Calculated properties

Compound  System  Method  Remark  min. Hf–N dist. [Å]  Bond-vector change averaged over bonds far from the dopants [Å]
free-standing (0001) film of hexagonal La2O3, space group P-3m1, 6 cation layers thick  indexed on a 3.9 × 3.9 × 6.1 Å cell, 2×2 cell, bare, doped with 1 Hf for La and 1 N for O per 53 Å² cell, dopants in the middle layers  r2SCAN+rVV10  not checked against measurements  1.99  0.07